{"formula": "gaseous P(OH)2⁺", "case": "singlet, cation of: dihydroxophosphorus", "xc": "ωB97X-D3(BJ)", "zero-point energy [eV]": 0.797, "lowest harmonic wavenumber [cm-1]": 400, "highest harmonic wavenumber [cm-1]": 3742}
{"formula": "gaseous CoBr3⁺", "case": "quartet, rearranged, cation of: cobalt tribromide", "xc": "ωB97X-D3(BJ)", "zero-point energy [eV]": 0.064}
{"formula": "gaseous InMe3(PMe3)", "case": "name: trimethyl(trimethylphosphine)indium", "xc": "ωB97X-D3(BJ)", "zero-point energy [eV]": 6.005}
{"formula": "gaseous MoCl5(SMe2)⁺", "case": "singlet, cation of: pentachloro(dimethyl sulfide)molybdenum", "xc": "ωB97X-D3(BJ)", "remark": "a ground state's spin is unsure", "zero-point energy [eV]": 2.354}
{"formula": "gaseous AlH(NHtBu)⁺", "case": "singlet, cation of: (tert-butylamido)hydridoaluminium", "xc": "ωB97X-D3(BJ)", "zero-point energy [eV]": 3.962}
{"formula": "gaseous BH2(CO)", "case": "name: carbonyldihydridoboron", "xc": "ωB97X-D3(BJ)", "zero-point energy [eV]": 0.743, "lowest harmonic wavenumber [cm-1]": 349, "highest harmonic wavenumber [cm-1]": 2739}
{"formula": "gaseous In(MeCp)Me2⁺", "case": "doublet, cation of: dimethyl(methylcyclopentadienyl)indium", "xc": "ωB97X-D3(BJ)", "zero-point energy [eV]": 4.967}
{"formula": "gaseous CoCp(CO)(N2)⁺", "case": "doublet, cation of: carbonyl(cyclopentadienyl)(dinitrogen)cobalt", "xc": "ωB97X-D3(BJ)", "zero-point energy [eV]": 2.782}
{"formula": "gaseous GeCl2(NMe3)⁻", "case": "doublet, in loosely held pieces, anion of: dichloro(trimethylamine)germanium", "xc": "ωB97X-D3(BJ)", "zero-point energy [eV]": 3.359}
{"formula": "gaseous SbH2(NEtMe)", "case": "name: (ethylmethylamido)dihydridoantimony", "xc": "ωB97X-D3(BJ)", "zero-point energy [eV]": 3.405}
{"formula": "gaseous FeI2(CO)2⁻", "case": "quartet, anion of: dicarbonyldiiodoiron", "xc": "ωB97X-D3(BJ)", "zero-point energy [eV]": 0.429, "lowest harmonic wavenumber [cm-1]": 32, "highest harmonic wavenumber [cm-1]": 2136}
{"formula": "gaseous MnO(OH)2⁻", "case": "quintet, anion of: dihydroxooxomanganese", "xc": "ωB97X-D3(BJ)", "zero-point energy [eV]": 0.767, "lowest harmonic wavenumber [cm-1]": 128, "highest harmonic wavenumber [cm-1]": 3899}